Computed values

We ran rVV10 on SnReS2Se2 (P-6m2) and found that its volume is 22 Å^3/atom.
We ran DFT-r2SCAN on Pt2Pd3 (I4/mmm) (+1.5% biaxial strain in the (110) plane) and found that its volume is 15 Å^3/atom.
We ran PET-OMat-S (machine-learned potential) on In3Al2N4As (R3m) (-1% biaxial strain in the (10-10) plane) and found that its volume is 16 Å^3/atom.
When In2GaN3 (Pm) is calculated with SevenNet-0 (machine-learned potential), the volume is 15 Å^3/atom.
We ran WC on Mg2ZnO3 (Immm) and found that its volume is 11 Å^3/atom.
We ran PET-OMAD-S (machine-learned potential) on In2SnS (I-42d) and found that its volume is 31 Å^3/atom.
When ordered In0.2Al0.8As0.8Sb0.2 (R3m) is calculated with r²SCANh, the volume is 25 Å^3/atom.
We ran DFT-PBEsol on ordered Hf0.25Zr0.5Ti0.25N (Pmm2) and found that its volume is 11 Å^3/atom.